Relaxed structures from a DFT study of Be on Ga's site next to Cd on Ga's site in GaN (P63mc)

They can include metastable forms and reference structures, such as a clean host or a free molecule. Learned potentials proposed many of the starting structures, and made any amorphous part.

A periodic cell (BeCdGa148N150, charge -2), relaxed in DD-r2SCAN (18.4% exact exchange):
300
Lattice="15.8551 0 0 -7.9275 13.7309 0 0 0 15.4707" pbc="T T T"
Ga 4.768 4.576 0.002
Ga 7.922 4.573 0.002
Ga 3.167 7.323 -0.001
Ga 6.344 7.326 0
Ga -4.766 10.077 0.002
Ga 1.597 10.088 0.001
Ga 4.759 10.077 0
Ga 7.92 10.078 -0.001
Ga -6.35 12.81 -0.001
N 12.674 1.832 1.841
N 0.001 1.83 1.943
N 3.169 1.829 1.944
N 6.341 1.83 1.946
N 9.509 1.831 1.942
N 1.592 4.577 1.947
N 4.76 4.578 1.95
N 7.921 4.579 1.949
N 11.091 4.575 1.945
N -3.173 7.329 1.947
N 0 7.329 1.948
N 3.171 7.323 1.947
N 6.342 7.324 1.947
N 9.514 7.322 1.946
N -4.761 10.072 1.949
N -1.587 10.071 1.945
N 1.588 10.073 1.949
N 4.757 10.067 1.947
N 7.926 10.07 1.946
N -6.343 12.811 1.947
N -3.173 12.815 1.946
N -0.001 12.814 1.945
N 3.17 12.809 1.947
N 6.339 12.816 1.942
N -1.586 4.578 2.177
Ga 11.133 0.936 2.526
Ga 14.229 0.945 2.52
Ga 1.572 0.918 2.568
Ga 4.754 0.917 2.573
Ga 7.936 0.918 2.569
Ga 12.678 3.619 2.559
Ga 0.001 3.656 2.598
Ga 3.169 3.661 2.575
Ga 6.343 3.66 2.579
Ga 9.517 3.659 2.568
Ga -1.588 6.409 2.602
Ga 1.578 6.403 2.573
Ga 4.755 6.408 2.577
Ga 7.93 6.407 2.576
Ga 11.107 6.394 2.568
Ga -3.173 9.151 2.575
Ga 0.001 9.154 2.575
Ga 3.171 9.155 2.576
Ga 6.341 9.156 2.577
Ga 9.511 9.152 2.574
Ga -4.76 11.902 2.578
Ga -1.585 11.9 2.574
Ga 1.591 11.907 2.574
Ga 4.757 11.906 2.568
Ga 7.918 11.908 2.569
N 1.587 0.911 4.521
N 4.756 0.915 4.522
N 7.925 0.914 4.52
N 11.097 0.913 4.502
N 14.264 0.918 4.501
N 12.662 3.646 4.538
N 3.176 3.661 4.525
N 6.341 3.66 4.526
N 9.505 3.661 4.52
N 1.585 6.408 4.527
N 4.757 6.408 4.524
N 7.926 6.408 4.524
N 11.098 6.408 4.523
N -3.174 9.159 4.525
N 0.002 9.159 4.525
N 3.171 9.154 4.524
N 6.341 9.153 4.524
N 9.511 9.154 4.523
N -4.757 11.901 4.525
N -1.587 11.901 4.523
N 1.583 11.9 4.523
N 4.755 11.897 4.519
N 7.926 11.899 4.52
N 0.021 3.651 4.555
N -1.587 6.433 4.558
Ga -0.007 1.823 5.149
Ga 9.519 1.828 5.139
Ga 12.679 1.825 5.147
Ga -1.592 4.572 5.117
Ga 3.171 12.822 5.14
Ga 6.339 12.825 5.137
Ga 3.167 1.829 5.152
Ga 6.343 1.829 5.154
Ga 1.588 4.575 5.164
Ga 4.757 4.576 5.155
Ga 7.928 4.575 5.154
Ga 11.097 4.571 5.151
Ga -3.175 7.326 5.163
Ga 0 7.327 5.164
Ga 3.169 7.323 5.154
Ga 6.342 7.323 5.156
Ga 9.515 7.321 5.152
Ga -4.759 10.07 5.155
Ga -1.586 10.07 5.154
Ga 1.586 10.073 5.154
Ga 4.756 10.073 5.154
Ga 7.926 10.072 5.154
Ga -6.345 12.816 5.152
Ga -3.172 12.816 5.155
Ga 0 12.817 5.153
N -0.001 1.825 7.099
N 3.171 1.829 7.099
N 6.341 1.829 7.101
N 9.511 1.829 7.09
N 12.681 1.825 7.097
N -1.587 4.576 7.084
N 1.589 4.578 7.109
N 4.757 4.577 7.101
N 7.926 4.577 7.101
N 11.092 4.578 7.1
N -3.176 7.326 7.109
N 0.003 7.327 7.11
N 3.173 7.325 7.1
N 6.342 7.323 7.102
N 9.51 7.325 7.099
N -4.759 10.07 7.101
N -1.587 10.071 7.1
N 1.586 10.071 7.101
N 4.756 10.07 7.101
N 7.926 10.069 7.101
N -6.343 12.814 7.099
N -3.172 12.815 7.102
N -0.001 12.816 7.101
N 3.17 12.814 7.091
N 6.341 12.812 7.088
Ga 1.582 0.915 7.733
Ga 4.755 0.916 7.737
Ga 7.931 0.917 7.735
Ga 11.096 0.914 7.727
Ga 14.267 0.912 7.726
Ga -0.008 3.661 7.726
Ga 3.171 3.659 7.735
Ga 6.342 3.661 7.735
Ga 9.514 3.657 7.733
Ga 12.686 3.661 7.722
Ga -1.587 6.399 7.729
Ga 1.587 6.409 7.735
Ga 4.756 6.408 7.736
Ga 7.928 6.407 7.735
Ga 11.095 6.405 7.734
Ga -3.172 9.155 7.736
Ga 0 9.156 7.736
Ga 3.171 9.155 7.735
Ga 6.341 9.155 7.736
Ga 9.511 9.153 7.736
Ga -4.759 11.901 7.735
Ga -1.585 11.901 7.737
Ga 1.588 11.903 7.734
Ga 4.756 11.904 7.731
Ga 7.923 11.902 7.733
N 1.586 0.913 9.675
N 4.756 0.915 9.681
N 7.929 0.916 9.68
N 11.092 0.911 9.664
N 14.268 0.908 9.66
N -0.004 3.66 9.674
N 3.175 3.658 9.676
N 6.342 3.66 9.679
N 9.51 3.656 9.675
N 12.683 3.66 9.664
N -1.587 6.403 9.676
N 1.59 6.41 9.672
N 4.757 6.408 9.679
N 7.927 6.407 9.679
N 11.093 6.406 9.673
N -3.172 9.158 9.677
N 0 9.159 9.677
N 3.171 9.155 9.679
N 6.341 9.154 9.68
N 9.511 9.153 9.68
N -4.758 11.9 9.679
N -1.586 11.901 9.681
N 1.587 11.902 9.678
N 4.755 11.902 9.677
N 7.924 11.9 9.678
Ga -0.01 1.824 10.311
Ga 3.166 1.83 10.319
Ga 6.344 1.829 10.318
Ga 9.521 1.828 10.325
Ga 12.683 1.825 10.301
Ga -1.594 4.569 10.333
Ga 1.584 4.576 10.304
Ga 4.756 4.575 10.316
Ga 7.93 4.574 10.315
Ga 11.101 4.571 10.313
Ga -3.175 7.321 10.307
Ga 0 7.322 10.306
Ga 3.17 7.323 10.317
Ga 6.342 7.323 10.316
Ga 9.515 7.32 10.319
Ga -4.758 10.069 10.317
Ga -1.586 10.068 10.319
Ga 1.585 10.072 10.317
Ga 4.755 10.074 10.315
Ga 7.927 10.072 10.317
Ga -6.346 12.817 10.316
Ga -3.172 12.815 10.317
Ga 0.002 12.816 10.317
Ga 3.172 12.823 10.323
Ga 6.339 12.823 10.324
N -0.011 1.811 12.239
N 12.682 1.809 12.212
N 1.599 4.584 12.233
N 11.091 4.575 12.243
N -3.185 7.33 12.237
N 0.011 7.33 12.238
N 3.167 1.829 12.261
N 6.344 1.828 12.261
N 9.523 1.826 12.264
N -1.597 4.568 12.274
N 4.759 4.577 12.256
N 7.924 4.577 12.255
N 3.174 7.325 12.259
N 6.342 7.323 12.259
N 9.512 7.322 12.261
N -4.76 10.071 12.257
N -1.586 10.069 12.261
N 1.588 10.074 12.258
N 4.757 10.07 12.257
N 7.927 10.071 12.26
N -6.344 12.812 12.256
N -3.172 12.815 12.26
N 0 12.815 12.259
N 3.172 12.821 12.261
N 6.339 12.82 12.262
Ga 1.57 0.916 12.901
Ga 4.754 0.917 12.898
Ga 7.939 0.918 12.901
Ga 11.128 0.928 12.948
Ga 14.242 0.933 12.94
Ga 0.015 3.646 12.883
Ga 12.656 3.61 12.935
Ga 3.167 3.664 12.897
Ga 6.344 3.661 12.895
Ga 9.517 3.66 12.901
Ga -1.589 6.42 12.886
Ga 1.581 6.404 12.891
Ga 4.756 6.407 12.895
Ga 7.929 6.404 12.895
Ga 11.105 6.393 12.896
Ga -3.175 9.149 12.898
Ga 0.003 9.151 12.898
Ga 3.171 9.156 12.895
Ga 6.341 9.156 12.894
Ga 9.512 9.152 12.897
Ga -4.762 11.901 12.896
Ga -1.584 11.9 12.897
Ga 1.593 11.907 12.9
Ga 4.756 11.906 12.898
Ga 7.919 11.908 12.9
N 1.588 0.886 14.839
N 4.759 0.915 14.84
N 7.939 0.917 14.841
N 12.484 3.414 14.801
N 0.187 3.556 14.759
N 3.212 3.661 14.837
N 6.341 3.66 14.837
N 9.467 3.658 14.834
N 1.59 6.409 14.836
N 4.76 6.41 14.84
N 7.924 6.409 14.839
N 11.103 6.386 14.839
N -1.586 6.6 14.769
N -3.191 9.185 14.838
N 0.021 9.189 14.839
N 3.176 9.155 14.839
N 6.341 9.153 14.837
N 9.507 9.151 14.841
N -4.76 11.901 14.838
N -1.584 11.906 14.839
N 1.596 11.911 14.84
N 4.757 11.892 14.836
N 7.912 11.907 14.842
N 11.16 0.924 14.871
N 14.181 0.963 14.865
Be 12.629 1.827 15.445
Ga -0.04 1.814 15.453
Ga 3.157 1.829 15.463
Ga 6.353 1.829 15.468
Ga 9.57 1.825 15.458
Cd -1.639 4.514 15.465
Ga 11.107 4.506 15.456
Ga 1.603 4.56 15.463
Ga -3.171 7.338 15.462
Ga -0.003 7.341 15.463
Ga 9.524 7.308 15.468
Ga -1.585 10.069 15.465
Ga -3.173 12.816 15.469
Ga 0.009 12.82 15.468
Ga 3.19 12.851 15.467
Ga 6.314 12.874 15.46

A periodic cell (BeCdGa148N150, charge -1, net moment 1 μB), relaxed in r2SCAN:
300
Lattice="15.919 0 0 -7.9595 13.7863 0 0 0 15.5531" pbc="T T T"
Ga 6.379 1.837 0
Be 12.739 1.792 0.024
Cd -1.602 4.565 0.008
Ga 4.786 4.596 0.003
Ga 7.955 4.597 0.005
Ga 11.133 4.558 0.01
Ga 9.557 7.345 0
Ga 3.178 7.352 -0.001
Ga 6.367 7.356 0.001
Ga -4.786 10.122 0.003
Ga 1.607 10.133 0.002
Ga 4.777 10.116 0.001
Ga 7.952 10.118 0
Ga -6.371 12.858 0.002
Ga -3.184 12.869 -0.001
Ga 0.01 12.875 0
Ga 3.215 12.908 0.001
N 12.734 1.834 1.843
N 0.002 1.834 1.954
N 3.182 1.836 1.952
N 6.369 1.838 1.954
N 9.552 1.839 1.953
N 1.59 4.592 1.954
N 4.776 4.595 1.956
N 7.955 4.597 1.956
N 11.139 4.592 1.959
N -3.187 7.359 1.956
N -0.006 7.354 1.954
N 3.179 7.351 1.954
N 6.366 7.352 1.955
N 9.553 7.35 1.955
N -4.78 10.112 1.958
N -1.593 10.112 1.953
N 1.593 10.114 1.955
N 4.775 10.107 1.955
N 7.958 10.109 1.955
N -6.368 12.862 1.956
N -3.184 12.867 1.954
N 0 12.868 1.953
N 3.186 12.865 1.953
N 6.367 12.865 1.953
N -1.606 4.589 2.17
Ga 11.179 0.937 2.549
Ga 14.294 0.94 2.547
Ga 1.583 0.918 2.587
Ga 4.775 0.92 2.589
Ga 7.968 0.921 2.587
Ga 12.721 3.623 2.592
Ga 0.001 3.662 2.618
Ga 3.18 3.674 2.59
Ga 6.367 3.675 2.594
Ga 9.55 3.673 2.591
Ga -1.601 6.438 2.622
Ga 1.582 6.429 2.59
Ga 4.773 6.434 2.592
Ga 7.96 6.434 2.593
Ga 11.149 6.426 2.592
Ga -3.186 9.193 2.593
Ga 0 9.191 2.59
Ga 3.183 9.191 2.591
Ga 6.366 9.192 2.592
Ga 9.549 9.19 2.591
Ga -4.778 11.95 2.594
Ga -1.59 11.95 2.59
Ga 1.597 11.955 2.589
Ga 4.777 11.951 2.586
Ga 7.953 11.952 2.587
N 1.593 0.915 4.545
N 4.776 0.919 4.545
N 7.958 0.918 4.544
N 11.144 0.917 4.526
N 14.321 0.92 4.528
N 3.185 3.676 4.546
N 6.366 3.675 4.547
N 9.544 3.676 4.546
N 1.589 6.432 4.548
N 4.775 6.433 4.546
N 7.957 6.433 4.547
N 11.142 6.432 4.549
N -3.187 9.194 4.549
N 0.001 9.193 4.546
N 3.183 9.19 4.546
N 6.366 9.19 4.547
N 9.549 9.19 4.546
N -4.775 11.948 4.548
N -1.592 11.949 4.545
N 1.59 11.948 4.544
N 4.774 11.945 4.542
N 7.959 11.946 4.544
N 0.014 3.666 4.575
N 12.713 3.658 4.565
N -1.595 6.452 4.579
Ga -0.006 1.828 5.182
Ga 3.181 1.836 5.181
Ga 6.368 1.836 5.183
Ga 9.557 1.834 5.172
Ga 12.731 1.829 5.185
Ga -1.6 4.589 5.159
Ga 1.593 4.593 5.193
Ga 4.775 4.594 5.183
Ga 7.958 4.594 5.185
Ga 11.14 4.59 5.186
Ga -3.189 7.356 5.195
Ga 0 7.356 5.193
Ga 3.181 7.352 5.182
Ga 6.366 7.353 5.185
Ga 9.551 7.351 5.183
Ga -4.778 10.111 5.184
Ga -1.592 10.111 5.183
Ga 1.592 10.113 5.182
Ga 4.775 10.112 5.183
Ga 7.958 10.111 5.184
Ga -6.37 12.866 5.182
Ga -3.184 12.868 5.184
Ga 0.001 12.868 5.182
Ga 3.184 12.872 5.171
Ga 6.365 12.873 5.17
N -0.001 1.832 7.138
N 3.184 1.836 7.136
N 6.367 1.837 7.138
N 9.55 1.837 7.13
N 12.733 1.832 7.14
N -1.594 4.594 7.128
N 1.594 4.595 7.146
N 4.776 4.595 7.137
N 7.958 4.595 7.139
N 11.138 4.595 7.141
N -3.189 7.355 7.148
N 0.001 7.355 7.146
N 3.185 7.354 7.136
N 6.367 7.352 7.139
N 9.548 7.353 7.137
N -4.778 10.11 7.138
N -1.593 10.112 7.137
N 1.592 10.111 7.137
N 4.775 10.11 7.138
N 7.958 10.109 7.138
N -6.369 12.865 7.137
N -3.184 12.867 7.138
N 0 12.867 7.138
N 3.183 12.866 7.129
N 6.366 12.863 7.127
Ga 1.59 0.918 7.775
Ga 4.775 0.919 7.778
Ga 7.962 0.92 7.776
Ga 11.141 0.916 7.772
Ga 14.326 0.913 7.77
Ga -0.007 3.674 7.772
Ga 3.185 3.673 7.776
Ga 6.367 3.675 7.777
Ga 9.551 3.672 7.776
Ga 12.736 3.675 7.769
Ga -1.593 6.427 7.774
Ga 1.594 6.434 7.776
Ga 4.775 6.433 7.776
Ga 7.958 6.433 7.777
Ga 11.138 6.432 7.777
Ga -3.185 9.193 7.777
Ga 0 9.194 7.777
Ga 3.183 9.191 7.776
Ga 6.366 9.191 7.777
Ga 9.549 9.191 7.778
Ga -4.778 11.949 7.777
Ga -1.592 11.949 7.777
Ga 1.594 11.95 7.775
Ga 7.955 11.949 7.776
Ga 4.775 11.951 7.774
N 1.593 0.917 9.726
N 4.776 0.919 9.731
N 7.962 0.92 9.731
N 11.139 0.916 9.72
N 14.326 0.911 9.715
N -0.004 3.673 9.73
N 3.187 3.673 9.726
N 6.367 3.675 9.73
N 9.55 3.672 9.73
N 12.735 3.675 9.723
N -1.593 6.43 9.731
N 1.596 6.436 9.723
N 4.775 6.433 9.73
N 7.958 6.433 9.731
N 11.138 6.432 9.727
N -3.185 9.196 9.727
N 0 9.196 9.728
N 3.184 9.191 9.73
N 6.367 9.191 9.731
N 9.55 9.19 9.731
N -4.776 11.948 9.729
N -1.591 11.95 9.731
N 7.956 11.948 9.73
N 1.594 11.951 9.73
N 4.775 11.95 9.73
Ga -0.008 1.827 10.366
Ga 3.181 1.836 10.372
Ga 6.369 1.837 10.371
Ga 9.558 1.835 10.378
Ga 12.736 1.83 10.353
Ga -1.598 4.59 10.381
Ga 1.593 4.595 10.356
Ga 4.775 4.594 10.369
Ga 7.96 4.594 10.369
Ga 11.144 4.592 10.366
Ga -3.189 7.355 10.359
Ga 0.003 7.354 10.359
Ga 3.183 7.353 10.371
Ga 6.367 7.353 10.371
Ga 9.551 7.352 10.373
Ga -4.777 10.111 10.37
Ga -1.592 10.111 10.371
Ga 1.593 10.113 10.37
Ga 4.775 10.113 10.37
Ga 7.958 10.112 10.372
Ga -6.37 12.867 10.37
Ga -3.185 12.867 10.371
Ga 0.002 12.868 10.371
Ga 3.185 12.873 10.377
Ga 6.366 12.872 10.38
N -0.011 1.814 12.307
N 3.18 1.836 12.324
N 6.371 1.837 12.324
N 9.562 1.835 12.329
N 12.736 1.82 12.283
N -1.6 4.588 12.347
N 1.604 4.601 12.299
N 4.778 4.596 12.321
N 7.958 4.596 12.32
N 11.141 4.592 12.316
N -3.199 7.362 12.301
N 0.01 7.361 12.303
N 3.185 7.354 12.323
N 6.367 7.353 12.323
N 9.551 7.351 12.326
N -4.78 10.112 12.32
N -1.592 10.111 12.324
N 1.595 10.117 12.322
N 4.775 10.111 12.322
N 7.958 10.111 12.324
N -6.369 12.863 12.32
N -3.184 12.867 12.323
N 0.002 12.869 12.323
N 3.187 12.876 12.328
N 6.365 12.873 12.33
Ga 0.024 3.653 12.939
Ga -1.596 6.459 12.944
Ga 1.581 0.915 12.967
Ga 4.775 0.92 12.964
Ga 7.969 0.921 12.967
Ga 11.17 0.931 13.004
Ga 14.304 0.931 13.013
Ga 12.718 3.631 12.962
Ga 3.183 3.676 12.961
Ga 6.369 3.676 12.961
Ga 9.551 3.675 12.961
Ga 1.588 6.431 12.958
Ga 4.775 6.433 12.963
Ga 7.959 6.433 12.963
Ga 11.148 6.426 12.962
Ga -3.188 9.192 12.963
Ga 0.003 9.194 12.963
Ga 3.184 9.193 12.963
Ga 6.366 9.192 12.962
Ga 9.55 9.191 12.964
Ga -4.779 11.949 12.963
Ga -1.59 11.95 12.963
Ga 1.6 11.957 12.965
Ga 4.777 11.952 12.966
Ga 7.953 11.954 12.967
N 0.167 3.56 14.833
N -1.607 6.619 14.841
N 1.596 0.889 14.916
N 4.781 0.92 14.916
N 7.978 0.926 14.918
N 11.222 0.962 14.945
N 12.524 3.404 14.879
N 3.215 3.673 14.912
N 6.372 3.676 14.914
N 9.526 3.674 14.911
N 1.588 6.431 14.913
N 4.776 6.435 14.916
N 7.958 6.435 14.916
N 11.151 6.413 14.918
N -3.203 9.226 14.914
N 0.018 9.225 14.914
N 3.186 9.192 14.916
N 6.366 9.19 14.914
N 9.547 9.189 14.918
N 4.778 11.944 14.914
N -4.776 11.951 14.914
N -1.586 11.957 14.916
N 1.61 11.973 14.917
N 7.946 11.955 14.919
N 14.234 0.968 14.956
Ga -0.03 1.805 15.544
Ga 3.174 1.833 15.548
Ga 9.603 1.833 15.55
Ga 1.608 4.58 15.548
Ga -0.002 7.375 15.548
Ga -1.593 10.116 15.549
Ga 6.347 12.915 15.549
Ga -3.191 7.384 15.551

A periodic cell (BeCdGa148N150, charge -2), relaxed in r2SCAN:
300
Lattice="15.919 0 0 -7.9595 13.7863 0 0 0 15.5531" pbc="T T T"
Ga 4.787 4.594 0.003
Ga 7.955 4.591 0.003
Ga 3.18 7.352 -0.001
Ga 6.37 7.355 0.001
Ga -4.785 10.118 0.002
Ga 1.603 10.129 0.002
Ga 4.778 10.118 0
Ga 7.952 10.119 0
Ga -6.375 12.862 0
Ga -3.186 12.868 -0.001
N 12.725 1.839 1.842
N 0 1.838 1.952
N 3.182 1.837 1.953
N 6.367 1.837 1.955
N 9.548 1.838 1.95
N 1.598 4.595 1.956
N 4.779 4.596 1.959
N 7.953 4.597 1.958
N 11.137 4.593 1.953
N -3.185 7.358 1.956
N 0 7.358 1.957
N 3.183 7.353 1.956
N 6.368 7.354 1.956
N 9.552 7.352 1.955
N -4.78 10.113 1.958
N -1.593 10.111 1.954
N 1.594 10.113 1.958
N 4.776 10.108 1.956
N 7.958 10.111 1.955
N -6.369 12.863 1.956
N -3.186 12.866 1.955
N -0.001 12.866 1.954
N 3.183 12.862 1.956
N 6.365 12.868 1.951
N -1.593 4.596 2.187
Ga 11.179 0.94 2.541
Ga 14.286 0.95 2.535
Ga 1.578 0.922 2.582
Ga 4.773 0.921 2.587
Ga 7.968 0.922 2.583
Ga 12.729 3.632 2.573
Ga 0.001 3.671 2.612
Ga 3.181 3.676 2.589
Ga 6.369 3.675 2.593
Ga 9.556 3.674 2.582
Ga -1.595 6.434 2.617
Ga 1.584 6.429 2.588
Ga 4.774 6.434 2.591
Ga 7.962 6.432 2.59
Ga 11.152 6.42 2.582
Ga -3.186 9.188 2.59
Ga 0.001 9.19 2.589
Ga 3.183 9.192 2.59
Ga 6.367 9.193 2.591
Ga 9.549 9.189 2.589
Ga -4.78 11.95 2.592
Ga -1.591 11.948 2.588
Ga 1.598 11.955 2.589
Ga 4.776 11.954 2.583
Ga 7.949 11.957 2.584
N 1.593 0.915 4.543
N 4.775 0.919 4.545
N 7.957 0.918 4.543
N 11.142 0.916 4.525
N 14.321 0.922 4.524
N 3.188 3.676 4.548
N 6.367 3.675 4.549
N 9.544 3.676 4.543
N 1.591 6.434 4.55
N 4.776 6.434 4.547
N 7.958 6.434 4.547
N 11.143 6.434 4.546
N -3.187 9.196 4.548
N 0.002 9.196 4.548
N 3.184 9.191 4.547
N 6.367 9.19 4.547
N 9.549 9.191 4.546
N -4.776 11.949 4.548
N -1.593 11.949 4.546
N 1.589 11.948 4.546
N 4.775 11.945 4.542
N 7.958 11.947 4.543
N 0.021 3.665 4.578
N 12.714 3.66 4.561
N -1.593 6.458 4.581
Ga -1.599 4.59 5.146
Ga -0.007 1.83 5.178
Ga 3.18 1.837 5.18
Ga 6.369 1.836 5.182
Ga 9.558 1.835 5.168
Ga 12.73 1.832 5.177
Ga 1.594 4.593 5.192
Ga 4.776 4.594 5.183
Ga 7.961 4.593 5.182
Ga 11.142 4.589 5.18
Ga -3.188 7.356 5.192
Ga 0 7.357 5.193
Ga 3.182 7.353 5.182
Ga 6.368 7.353 5.184
Ga 9.553 7.35 5.18
Ga -4.778 10.111 5.183
Ga -1.593 10.11 5.182
Ga 1.592 10.113 5.182
Ga 4.775 10.113 5.183
Ga 7.958 10.113 5.182
Ga -6.371 12.868 5.18
Ga -3.185 12.868 5.183
Ga 0 12.869 5.181
Ga 3.184 12.874 5.169
Ga 6.364 12.877 5.166
N -0.001 1.832 7.136
N 3.184 1.836 7.136
N 6.367 1.837 7.138
N 9.549 1.837 7.127
N 12.733 1.832 7.135
N -1.594 4.595 7.121
N 1.595 4.596 7.146
N 4.777 4.596 7.138
N 7.958 4.595 7.138
N 11.137 4.596 7.137
N -3.189 7.356 7.146
N 0.003 7.356 7.147
N 3.186 7.354 7.136
N 6.367 7.353 7.139
N 9.548 7.354 7.136
N -4.778 10.111 7.138
N -1.593 10.112 7.137
N 1.592 10.111 7.138
N 4.775 10.11 7.138
N 7.958 10.11 7.138
N -6.369 12.865 7.136
N -3.185 12.867 7.138
N -0.001 12.867 7.138
N 3.183 12.865 7.128
N 6.366 12.864 7.125
Ga 1.589 0.919 7.776
Ga 4.774 0.919 7.779
Ga 7.963 0.92 7.777
Ga 11.141 0.918 7.77
Ga 14.324 0.915 7.769
Ga -0.008 3.675 7.77
Ga 3.184 3.674 7.777
Ga 6.368 3.675 7.777
Ga 9.552 3.672 7.775
Ga 12.737 3.676 7.765
Ga -1.594 6.425 7.772
Ga 1.594 6.435 7.777
Ga 4.775 6.433 7.777
Ga 7.96 6.433 7.777
Ga 11.139 6.43 7.776
Ga -3.185 9.192 7.778
Ga 0 9.193 7.778
Ga 3.184 9.192 7.777
Ga 6.367 9.192 7.778
Ga 9.55 9.19 7.778
Ga -4.779 11.949 7.777
Ga -1.592 11.949 7.779
Ga 1.595 11.95 7.776
Ga 4.775 11.952 7.774
Ga 7.955 11.95 7.775
N 1.593 0.917 9.726
N 4.775 0.919 9.732
N 7.961 0.919 9.731
N 11.137 0.915 9.716
N 14.326 0.912 9.712
N -0.004 3.674 9.725
N 3.187 3.673 9.726
N 6.367 3.675 9.729
N 9.549 3.671 9.726
N 12.734 3.675 9.716
N -1.593 6.429 9.727
N 1.596 6.436 9.723
N 4.776 6.433 9.73
N 7.959 6.433 9.73
N 11.138 6.432 9.724
N -3.185 9.195 9.728
N 0 9.196 9.728
N 3.184 9.191 9.73
N 6.367 9.191 9.73
N 9.549 9.19 9.731
N -4.777 11.948 9.73
N -1.592 11.949 9.732
N 1.593 11.95 9.729
N 7.956 11.949 9.729
N 4.775 11.95 9.728
Ga -0.01 1.831 10.368
Ga 3.179 1.837 10.375
Ga 6.369 1.837 10.374
Ga 9.559 1.835 10.382
Ga 12.734 1.832 10.358
Ga -1.601 4.588 10.389
Ga 1.59 4.595 10.36
Ga 4.775 4.594 10.372
Ga 7.962 4.592 10.371
Ga 11.146 4.59 10.37
Ga 9.553 7.35 10.375
Ga -3.188 7.351 10.363
Ga 0 7.352 10.363
Ga 3.183 7.353 10.373
Ga 6.368 7.352 10.372
Ga -4.777 10.11 10.372
Ga -1.593 10.109 10.374
Ga 1.592 10.113 10.373
Ga 4.775 10.114 10.371
Ga 7.959 10.113 10.373
Ga -6.372 12.868 10.372
Ga -3.185 12.867 10.373
Ga 0.002 12.868 10.373
Ga 3.185 12.875 10.379
Ga 6.364 12.875 10.38
N -0.011 1.818 12.305
N 3.179 1.836 12.325
N 6.369 1.836 12.325
N 9.562 1.834 12.329
N 12.733 1.817 12.278
N -1.604 4.586 12.34
N 1.605 4.603 12.298
N 4.778 4.596 12.321
N 7.956 4.595 12.319
N 11.136 4.594 12.308
N -3.198 7.359 12.302
N 0.011 7.36 12.302
N 3.187 7.355 12.324
N 6.368 7.353 12.323
N 9.55 7.352 12.325
N -4.779 10.112 12.322
N -1.593 10.109 12.325
N 1.594 10.114 12.322
N 4.776 10.11 12.321
N 7.959 10.112 12.324
N -6.37 12.864 12.32
N -3.185 12.867 12.324
N 0 12.867 12.324
N 3.185 12.873 12.326
N 6.364 12.872 12.327
Ga 1.576 0.92 12.971
Ga 4.773 0.92 12.967
Ga 7.971 0.921 12.97
Ga 11.173 0.931 13.018
Ga 14.299 0.937 13.011
Ga 12.708 3.625 13.007
Ga 0.015 3.661 12.953
Ga 3.18 3.679 12.967
Ga 6.369 3.676 12.965
Ga 9.555 3.675 12.97
Ga -1.595 6.446 12.956
Ga 1.587 6.43 12.961
Ga 4.775 6.433 12.965
Ga 7.961 6.43 12.965
Ga 11.15 6.419 12.965
Ga -3.188 9.186 12.967
Ga 0.003 9.188 12.968
Ga 3.184 9.193 12.965
Ga 6.367 9.193 12.963
Ga 9.55 9.189 12.966
Ga -4.781 11.949 12.965
Ga -1.59 11.948 12.966
Ga 1.6 11.955 12.969
Ga 4.775 11.954 12.968
Ga 7.951 11.956 12.969
N 0.187 3.571 14.837
N -1.592 6.627 14.846
N 1.593 0.89 14.917
N 4.778 0.919 14.918
N 7.971 0.921 14.919
N 14.232 0.97 14.946
N 12.535 3.423 14.88
N 3.224 3.676 14.915
N 6.367 3.675 14.915
N 9.506 3.673 14.912
N 1.596 6.434 14.914
N 4.78 6.436 14.918
N 7.957 6.434 14.917
N 11.148 6.411 14.917
N -3.204 9.223 14.916
N 0.021 9.226 14.917
N 3.189 9.192 14.917
N 6.367 9.19 14.915
N 9.545 9.188 14.919
N -4.779 11.95 14.916
N 4.776 11.94 14.914
N -1.591 11.954 14.917
N 1.603 11.96 14.918
N 7.944 11.955 14.92
N 11.21 0.93 14.951
Ga -0.043 1.822 15.536
Ga 3.169 1.837 15.546
Ga 9.61 1.831 15.54
Be 12.682 1.832 15.528
Cd -1.647 4.533 15.549
Ga 11.154 4.524 15.539
Ga 1.608 4.579 15.546
Ga -3.184 7.367 15.545
Ga -0.004 7.371 15.546
Ga -1.592 10.109 15.548
Ga 3.203 12.904 15.55
Ga 6.34 12.927 15.543
Ga 6.378 1.836 15.551
Ga 9.563 7.338 15.551
Ga 0.009 12.872 15.551
